KTl<sub>2</sub>PuBr<sub>6</sub> (P2<sub>1</sub>/c)
functional: r²SCAN+U
⟨V<sub>Bader</sub>⟩(K): 22.2 Å3
⟨V<sub>Bader</sub>⟩(Tl): 34.1 Å3
⟨V<sub>Bader</sub>⟩(Pu): 21.4 Å3
⟨V<sub>Bader</sub>⟩(Br): 42.3 Å3

Mo<sub>4</sub>Rh<sub>2</sub>Ir<sub>3</sub> (C2/m)
functional: r²SCAN
ε″ (interband, 3 eV): 29
ε″ (interband, 5 eV): 11

aluminum arsenate (AlAsO<sub>4</sub>) (Cmcm)
functional: r²SCAN
abs(C<sub>Q</sub>) for As: 36.6 MHz
maximum arsenic nuclear quadrupole resonance (NQR) frequency: 20.8 MHz

DyFeGe2 (P21/m)
functional: r²SCAN
⟨V<sub>Bader</sub>⟩(Dy): 17.2 Å3
⟨V<sub>Bader</sub>⟩(Fe): 13.6 Å3
⟨V<sub>Bader</sub>⟩(Ge): 20.8 Å3